pair of neutral Nb and Ta atoms in vacuum, screened-to-unscreened ratio of the internuclear potential, for the lowest state found by scalar-relativistic r²SCAN (remark: not checked against measurements; lacks spin-orbit coupling, which matters here) => screening function at an interatomic distance of 1.8 Å -6.18e-05, screening function at an interatomic distance of 2 Å -0.000171
pair of neutral Be and In atoms in vacuum, screened-to-unscreened ratio of the internuclear potential, for the lowest state found by scalar-relativistic r²SCAN (remark: not checked against measurements) => screening function at an interatomic distance of 1.5 Å 0.00305, screening function at an interatomic distance of 1.6 Å 0.00212, screening function at an interatomic distance of 1.8 Å 0.000871, screening function at an interatomic distance of 2 Å 0.000111, screening function at an interatomic distance of 2.2 Å -0.000420, screening function at an interatomic distance of 2.4 Å -0.000673
pair of neutral S and Cu atoms in vacuum, screened-to-unscreened ratio of the internuclear potential, for the lowest state found by scalar-relativistic r²SCAN (remark: not checked against measurements) => screening function at an interatomic distance of 1.8 Å -0.000737
pair of neutral Cr and Rb atoms in vacuum, screened-to-unscreened ratio of the internuclear potential, for the lowest state found by scalar-relativistic r²SCAN (remark: not checked against measurements) => screening function at an interatomic distance of 1.2 Å 0.00499, screening function at an interatomic distance of 1.3 Å 0.00365, screening function at an interatomic distance of 1.4 Å 0.00267, screening function at an interatomic distance of 1.5 Å 0.00197, screening function at an interatomic distance of 1.6 Å 0.00143, screening function at an interatomic distance of 1.8 Å 0.000763
pair of neutral Mg and Pt atoms in vacuum, screened-to-unscreened ratio of the internuclear potential, for the lowest state found by scalar-relativistic r²SCAN (remark: not checked against measurements; lacks spin-orbit coupling, which matters here) => screening function at an interatomic distance of 0.9 Å 0.0115, screening function at an interatomic distance of 1 Å 0.00810, screening function at an interatomic distance of 1.1 Å 0.00566, screening function at an interatomic distance of 1.2 Å 0.00388, screening function at an interatomic distance of 1.3 Å 0.00263, screening function at an interatomic distance of 1.4 Å 0.00174
pair of neutral Co and Y atoms in vacuum, screened-to-unscreened ratio of the internuclear potential, for the lowest state found by scalar-relativistic r²SCAN (remark: not checked against measurements; r2SCAN's free Co atom has a configuration that isn't the lowest in CCSD(T)) => screening function at an interatomic distance of 0.9 Å 0.00990, screening function at an interatomic distance of 1 Å 0.00642, screening function at an interatomic distance of 1.1 Å 0.00414, screening function at an interatomic distance of 1.2 Å 0.00258, screening function at an interatomic distance of 1.3 Å 0.00151, screening function at an interatomic distance of 1.4 Å 0.000791
pair of neutral F and Co atoms in vacuum, screened-to-unscreened ratio of the internuclear potential, for the lowest state found by scalar-relativistic r²SCAN (remark: not checked against measurements) => screening function at an interatomic distance of 0.4 Å 0.109, screening function at an interatomic distance of 0.45 Å 0.0847, screening function at an interatomic distance of 0.5 Å 0.0663, screening function at an interatomic distance of 0.6 Å 0.0420
pair of neutral H and Al atoms in vacuum, screened-to-unscreened ratio of the internuclear potential, for the lowest state found by scalar-relativistic r²SCAN (remark: not checked against measurements) => screening function at an interatomic distance of 0.25 Å 0.289, screening function at an interatomic distance of 0.3 Å 0.239, screening function at an interatomic distance of 0.35 Å 0.203, screening function at an interatomic distance of 0.4 Å 0.176, screening function at an interatomic distance of 0.45 Å 0.155, screening function at an interatomic distance of 0.5 Å 0.137
pair of neutral B and Ca atoms in vacuum, screened-to-unscreened ratio of the internuclear potential, for the lowest state found by scalar-relativistic r²SCAN (remark: not checked against measurements) => screening function at an interatomic distance of 0.8 Å 0.0379, screening function at an interatomic distance of 0.9 Å 0.0259, screening function at an interatomic distance of 1 Å 0.0178, screening function at an interatomic distance of 1.1 Å 0.0124, screening function at an interatomic distance of 1.2 Å 0.00895, screening function at an interatomic distance of 1.3 Å 0.00659
an isolated pair of neutral Kr and Ru atoms, lowest electronic state found, the interaction energy over the bare nuclei's repulsion by scalar-relativistic r²SCAN (remark: not checked against measurements) => screening function at an interatomic distance of 0.3 Å 0.128, screening function at an interatomic distance of 0.4 Å 0.0808, screening function at an interatomic distance of 0.45 Å 0.0651, screening function at an interatomic distance of 0.5 Å 0.0515, screening function at an interatomic distance of 0.6 Å 0.0338, screening function at an interatomic distance of 0.7 Å 0.0235
pair of neutral H and Br atoms in vacuum, screened-to-unscreened ratio of the internuclear potential, for the lowest state found by scalar-relativistic r²SCAN (remark: not checked against measurements) => screening function at an interatomic distance of 0.05 Å 0.673, screening function at an interatomic distance of 0.07 Å 0.591, screening function at an interatomic distance of 0.1 Å 0.495, screening function at an interatomic distance of 0.125 Å 0.432, screening function at an interatomic distance of 0.15 Å 0.377, screening function at an interatomic distance of 0.2 Å 0.288
an isolated pair of neutral Cu and Sn atoms, lowest electronic state found, the interaction energy over the bare nuclei's repulsion by scalar-relativistic r²SCAN (remark: not checked against measurements) => screening function at an interatomic distance of 0.7 Å 0.0224, screening function at an interatomic distance of 0.8 Å 0.0157, screening function at an interatomic distance of 0.9 Å 0.0111, screening function at an interatomic distance of 1 Å 0.00774, screening function at an interatomic distance of 1.1 Å 0.00526, screening function at an interatomic distance of 1.2 Å 0.00354
an isolated pair of neutral Br and In atoms, lowest electronic state found, the interaction energy over the bare nuclei's repulsion by scalar-relativistic r²SCAN (remark: not checked against measurements) => screening function at an interatomic distance of 1.3 Å 0.00279, screening function at an interatomic distance of 1.4 Å 0.00196, screening function at an interatomic distance of 1.5 Å 0.00133, screening function at an interatomic distance of 1.6 Å 0.000864, screening function at an interatomic distance of 1.8 Å 0.000241, screening function at an interatomic distance of 2 Å -0.000109
an isolated pair of neutral Mg and Mo atoms, lowest electronic state found, the interaction energy over the bare nuclei's repulsion by scalar-relativistic r²SCAN (remark: not checked against measurements) => screening function at an interatomic distance of 1.8 Å 0.00126, screening function at an interatomic distance of 2 Å 0.000733, screening function at an interatomic distance of 2.2 Å 0.000310, screening function at an interatomic distance of 2.4 Å 4.28e-05, screening function at an interatomic distance of 2.6 Å -0.000110, screening function at an interatomic distance of 2.8 Å -0.000184
pair of neutral B and Sb atoms in vacuum, screened-to-unscreened ratio of the internuclear potential, for the lowest state found by scalar-relativistic r²SCAN (remark: not checked against measurements) => screening function at an interatomic distance of 0.125 Å 0.394, screening function at an interatomic distance of 0.15 Å 0.345, screening function at an interatomic distance of 0.2 Å 0.270, screening function at an interatomic distance of 0.25 Å 0.212, screening function at an interatomic distance of 0.3 Å 0.167, screening function at an interatomic distance of 0.35 Å 0.135
pair of neutral Nb and In atoms in vacuum, screened-to-unscreened ratio of the internuclear potential, for the lowest state found by scalar-relativistic r²SCAN (remark: not checked against measurements) => screening function at an interatomic distance of 2.4 Å -0.000107